compound & system & theory & r(Ni–O) for the bond being broken [Å] & Mayer bond order for the Ni-O bond being cleaved & r(H–O) for the bond being broken [Å] & Mayer bond order for the H-O bond being cleaved & Ni-O distance (forming bond) [Å] & forming-bond Ni-O Mayer BO \\
\hline
the transition state of the gas-phase protolysis Ni(acac)2 + HCOOH → Ni(HCOO)(acac) + Hacac & triplet path; Hacac: acetylacetone (enol), acac: acetylacetonate & ωB97X-V & 2.05 & 0.54 & 1.49 & 0.21 & 2.07 & 0.59 \\